Calculated properties

gas-phase dissociative ionization e⁻ + IrCp(CNMe) → Ir(CNMe) + Cp⁺ + 2 e⁻, CNMe: methyl isocyanide / ωB97M-V//ωB97X-D3(BJ) (remark: not checked against measurements; a ground state's spin is unsure) / 0 K thermochemical threshold energy 11.48 eV
entrance-channel complex of the protolysis ScCl$_3$(g) + CH$_3$CH(CH$_3$)OH(g) → Sc(CH$_3$CH(CH$_3$)O)Cl$_2$(g) + HCl(g), singlet / ωB97X-D3(BJ) / d(Sc–Cl) for the bond broken by the reaction 2.30 Å / Mayer bond order of the Sc–Cl bond broken in the reaction 1.01 / d(H–O) for the bond broken by the reaction 0.97 Å / Mayer bond order of the H–O bond broken in the reaction 0.94 / d(Sc–O) for the bond formed by the reaction 2.13 Å / MBO(Sc–O) for the bond formed during the reaction 0.35
adsorbed O atom on Ru(0001) in the presence of preadsorbed ethylcyclopentadienyl (1.3 nm⁻²), 1.59 nm² cell / r2SCAN+rVV10//rev-vdW-DF2 (remark: the same calculation in rev-vdW-DF2 missed its lab check on clean surfaces; the clean surface's cell may differ in width) / ΔE$_{ads}$ relative to the clean surface (positive = weaker adsorption) -0.05 eV
zinc-blende InP in F-43m, Sn on P's site, charge -1, no free-carrier scattering, 1e20 defects/cm³ / PBEsol (partly with r2SCAN force constants) + T-matrix and Boltzmann transport (remark: the same calculation in r2SCAN missed its lab check on dopants that give free carriers; the defect's scattering is probably a little low) / ⟨τ$_{ph}$-def⁻¹⟩ at 0.5 THz 0.079 ns⁻¹ / ⟨τ$_{ph}$-def⁻¹⟩ at 1 THz 4.2 ns⁻¹ / ⟨τ$_{ph}$-def⁻¹⟩ at 1.5 THz 92 ns⁻¹ / ⟨τ$_{ph}$-def⁻¹⟩ at 2 THz 55 ns⁻¹ / ⟨τ$_{ph}$-def⁻¹⟩ at 3 THz 3.2 ns⁻¹
CO-covered Al/Co-terminated CoAl(110), 0.91 nm² cell / rev-vdW-DF2 / work function at an adsorbate density of 1.1 nm⁻² 5.23 eV / mean atoms-in-molecules (Bader) net charge per adsorbate at 1.1 per square nanometre -0.33 e / work function at an adsorbate density of 6.6 nm⁻² 5.87 eV / mean atoms-in-molecules (Bader) net charge per adsorbate at 6.6 per square nanometre -0.31 e / work function at an adsorbate density of 8.8 nm⁻² 5.98 eV / mean atoms-in-molecules (Bader) net charge per adsorbate at 8.8 per square nanometre -0.30 e
the reaction CNH* → CN* + H* on Al-terminated Al3Ti(110) / r2SCAN+rVV10//rev-vdW-DF2 (remark: the same calculation in rev-vdW-DF2 missed its lab check) / barrier height from the adsorbed reactant to the transition state 1.24 eV
reaction Mo(CH2CHCH2)(Cp)* → Mo(CH2CHCH2)* + (Cp)* on Mo(321) / optB88-vdW//rev-vdW-DF2 (remark: the same calculation in rev-vdW-DF2 missed its lab check; the barrier may be too low, as DFT didn't follow the whole path; the barrier may be far too high, as the path may not begin at the reactant's lowest pose) / barrier height from the adsorbed reactant to the transition state 0.78 eV
near-interface V_O, amorphous SiO$_2$ on 1L MoS$_2$, 1.8 Å into the amorphous SiO2 from interface 1, at a site bonded to 2 Si / HISS (remark: one site in one model; a metastable level in HSE06; includes a wider rearrangement of the stack; not converged with the cell's size; the same calculation in HSE06 missed its lab check) / E$_t$ − E$_V$ (+2/+1, ML MoS$_2$) 1.18 eV